First-principles data

| crystal | case | method | remark | shortest F-Rh distance [Å] | Bader charge of the F solute [e] | expansion normal to the boundary, relative to the clean one [Å] |
|---|---|---|---|---|---|---|
| F at the Σ9 symmetric tilt GB in fcc Rh with boundary plane (114) and tilt axis [1-10] | substituting for Rh, 3.26 solute atoms per nm² | r2SCAN | the solute changed the boundary's structure | 2.08 | -0.66 | -0.03 |